Simulation summary

crystal, space group, case, theory, "nearest-neighbour N–P distance, charge state +2 [Å]", "nearest-neighbour N–P distance, charge state 0 [Å]", "nearest-neighbour N–P distance, charge state -1 [Å]"
Ga3AlP4, "P-43m, cubic", "interstitial nitrogen, alloy with an ordered atomic arrangement", r2SCAN, 1.64, 1.64, 1.68